{"formula": "AsNV3", "sg": "Cmcm", "xc": "PBEsol", "theoretical band gap [eV]": 0.00, "experimental value": "band gap = 0 eV (filled Re3B type, a metal, no gap)"}
{"formula": "barium strontium gallium silicide (BaSr2Ga2Si2)", "case": "(010)-cut slab, about 12 Å thick, orientation given in the ordered crystal's axes, with lanthanum in place of the outermost barium", "xc": "HISS", "theoretical band gap [eV]": 0.00}
{"formula": "OPb2Sb2Sr2", "sg": "I4mm", "xc": "HSE06", "theoretical band gap [eV]": 0.66}
{"formula": "TiFe2Al5 intermetallic", "sg": "I4/mmm", "case": "(100)-oriented surface, thickness t = 9.8 Å", "xc": "PBEsol", "theoretical band gap [eV]": 0.00}
{"formula": "CaZn2AlSn intermetallic", "sg": "F222", "xc": "HSE06", "theoretical band gap [eV]": 0.00}
{"formula": "ordered Sr0.5Ca0.5O", "sg": "P4/mmm", "case": "(110)-oriented surface, thickness t = 12.4 Å", "xc": "HSE06", "theoretical band gap [eV]": 3.65}
{"formula": "MgRh2Al intermetallic", "sg": "P4/mmm", "xc": "HSE06", "theoretical band gap [eV]": 0.00}
{"formula": "potassium vanadium bromide (K2VBr6)", "case": "(111)-cut slab, about 12 Å thick, orientation given in the ordered crystal's axes, with silver in place of the outermost potassium", "xc": "PBEsol+DMFT", "theoretical band gap [eV]": 0.00}
{"formula": "hafnium boride (HfB)", "sg": "Cmcm", "case": "(100)-oriented surface, thickness t = 10.5 Å", "xc": "HSE06", "theoretical band gap [eV]": 0.00, "experimental value": "bulk HfB (cubic, Fm-3m): band gap = 0 eV (a metal, no gap)"}
{"formula": "Ga2HgPo4", "sg": "I-42m", "case": "(101)-oriented surface, thickness t = 11.0 Å", "xc": "HISS+SOC", "theoretical band gap [eV]": 0.75}
{"formula": "LuAu3", "case": "(100) film, about 7 Å thick, with Cu for the outermost Au", "xc": "HSE06", "theoretical band gap [eV]": 0.00}
{"formula": "LuCuAl intermetallic", "sg": "P-62m", "case": "(10-10)-oriented surface, thickness t = 18.1 Å", "xc": "HSE06", "theoretical band gap [eV]": 0.00}
{"formula": "Mg3RuRh2Sn3", "sg": "P-62m", "case": "(10-10) surface, 19.5 Å film", "xc": "HISS", "theoretical band gap [eV]": 0.00}
{"formula": "Y4Ir2Pd intermetallic", "sg": "R-3m", "xc": "PBEsol", "theoretical band gap [eV]": 0.00}
{"formula": "OPb4Sb2", "sg": "I4mm", "xc": "HSE06", "theoretical band gap [eV]": 0.00}
{"formula": "Mg3Y3Cu2Ga intermetallic", "sg": "P-62m", "xc": "HSE06", "theoretical band gap [eV]": 0.00}
{"formula": "ZrBi intermetallic", "sg": "P4/nmm", "case": "(101)-oriented surface, thickness t = 13.4 Å", "xc": "HSE06", "theoretical band gap [eV]": 0.00}
{"formula": "Cd4HgTeSSe3", "sg": "Pm", "xc": "B1WC", "theoretical band gap [eV]": 0.90}
{"formula": "Mg6ZnGa", "sg": "P4/mmm", "xc": "PBEsol", "theoretical band gap [eV]": 0.00}
{"formula": "Mg2Pd5Al intermetallic", "sg": "Pbam", "case": "(100)-oriented surface, thickness t = 5.4 Å", "xc": "HSE06", "theoretical band gap [eV]": 0.00}
{"formula": "V2NbGa2 intermetallic", "sg": "P4/mbm", "xc": "HSE12s", "theoretical band gap [eV]": 0.00}
{"formula": "gold copper germanide (Au4Cu4Ge)", "sg": "I4/mmm", "xc": "HSE06", "theoretical band gap [eV]": 0.00}
{"formula": "titanium tantalum antimonide (Ti2TaSb)", "sg": "P4/mmm", "case": "(110)-oriented surface, thickness t = 4.9 Å", "xc": "PBEsol", "theoretical band gap [eV]": 0.00}
{"formula": "Br2ORb4", "sg": "I4/mmm", "case": "(100)-oriented surface, thickness t = 13.5 Å", "xc": "PBEsol+D3", "theoretical band gap [eV]": 0.65}